{"formula": "stephanite (Ag5SbS4)", "xc": "HSE06 with spin–orbit coupling", "electrical conductivity per relaxation time σ/τ of the undoped material at 900 K [×10¹⁸ per Ω m s]": 0.00047}
{"formula": "LaRhC2", "sg": "P41", "xc": "r2SCAN with spin–orbit coupling", "remark": "The undoped crystal's own electrons and holes change the coefficient by 10 μV/K or more up to 10²⁰ per cm³ at 300 K, up to 10²⁰ at 600 K and up to 10²¹ at 900 K, and the second set's often at heavier doping and lower temperature too. Those values hang on the gap, and on giving electrons and holes the same relaxation time. r2SCAN can close a real gap. HSE06 gives these bands a gap of 0.19 eV", "intrinsic electrical conductivity in the a direction divided by the relaxation time at room temperature [×10¹⁸ per Ω m s]": 4.5, "intrinsic electrical conductivity in the a direction divided by the relaxation time at 600 K [×10¹⁸ per Ω m s]": 12, "intrinsic electrical conductivity in the a direction divided by the relaxation time at 900 K [×10¹⁸ per Ω m s]": 22, "undoped electrical conductivity over relaxation time along the c axis at room temperature [×10¹⁸ per Ω m s]": 1.5, "undoped electrical conductivity over relaxation time along the c axis at 600 K [×10¹⁸ per Ω m s]": 3.0, "undoped electrical conductivity over relaxation time along the c axis at 900 K [×10¹⁸ per Ω m s]": 3.9}